Simulation summary

formula; symmetry; case; method; remark; energy of cleavage [J m⁻²]
ZrTeS4; C2/m; sheet, 3 layers; r2SCAN+D3(BJ); -; 0.33
SbNbSe4; C2/m; sheet, 2 layers; r2SCAN+D3(BJ); -; 0.31
ScBiSb2Se6; Cm; sheet, 1 layer; r2SCAN+D3(BJ); -; 0.33
Ge2SSe; Pmc21; sheet, 1 layer; rev-vdW-DF2; -; 0.50
H2HgNCl; Pmma, #51; isolated sheet, number of layers: 2; rVV10; -; 1.69
FeC6Sn2N6; P-3, #147; isolated sheet, number of layers: 2; HSE06+D3; doubtful: the cell isn't fully relaxed; 0.21
AsP3; Pm, #6; isolated sheet, number of layers: 4; PET-MAD-S 1.6+D3(BJ) (machine-learned potential); -; 0.38
NaH2I; P2_1/m, #11; isolated sheet, number of layers: 3; PET-MAD-S 1.6+D3(BJ) (machine-learned potential); doubtful; 0.13
Pd5SnTe2; I4/mmm, #139; isolated sheet, number of layers: 2; rVV10; -; 0.66
SnZnSSe; P3m1, #156; isolated sheet, number of layers: 3; r2SCAN+rVV10; -; 0.34
BiSb2GaTe6; Cm, #8; isolated sheet, number of layers: 2; r2SCAN+D3(BJ)-ATM; -; 0.27
lutetium oxybromide; R-3m, #166; isolated sheet, number of layers: 2; r2SCAN+D4; -; 0.16
silicon diselenide; P-4m2, #115; isolated sheet, number of layers: 3; r2SCAN+D3(BJ); -; 0.30
SnMoS3Se; C2/m, #12; isolated sheet, number of layers: 2; rVV10; -; 0.47
ordered W0.5Mo0.5Se0.5Te1.5; Pmn2_1, #31; isolated sheet, 1-layer-thick film; rVV10; -; 0.46
CdI2-type silicon disulfide; -; isolated sheet, 1-layer-thick film; HSE06+D3; -; 0.25